At the DFT (r2SCAN) level, B in an interstitial position (B_i) in low quartz (silica) (total magnetic moment 1 μB for q = +2 and 0 μB for q = +1, metastable configuration at q = +1) (remark: one charge is never the lowest (negative U); this method missed its lab check) shows a transition level ε(2+/1+) measured from the VBM of 2.80 eV and a transition level ε(2+/1+) measured down from the CBM of 3.80 eV.

At the DFT (r2SCAN) level, a F substitutional on O next to a La substitutional on Hf (FO–LaHf) in HfO2 (hafnium oxide) (space group Pca21, no. 29) (most stable configuration of each charge state) (remark: not checked against measurements) shows a transition level ε(0/2-) measured from the VBM of 4.68 eV, a pressure coefficient of ε(0/-2) − E_V of 9 meV/GPa and a pressure coefficient of E_C − ε(0/-2) of 2 meV/GPa.

According to rev-vdW-DF2, As on Ga's site in free-standing monolayer GaS (remark: such values missed their lab check) has a transition level ε(0/1-) measured from the VBM of 2.13 eV, a transition level ε(0/1-) measured down from the CBM of 0.30 eV, an ε(0/-1) vs. vacuum of -4.32 eV, a transition level ε(1-/2-) measured from the VBM of 2.70 eV, a transition level ε(1-/2-) measured down from the CBM of -0.27 eV and an ε(-1/-2) vs. vacuum of -3.74 eV.

At the hybrid DFT (HSE06) level, Ti on Si's site next to interstitial C in 4H-SiC (space group P63mc) (in its lowest form at each charge) (remark: not checked against measurements) shows a transition level ε(0/1-) measured from the VBM of 2.24 eV, a pressure coefficient of ε(0/-1) − E_V of 12 meV/GPa and a pressure coefficient of E_C − ε(0/-1) of -10 meV/GPa.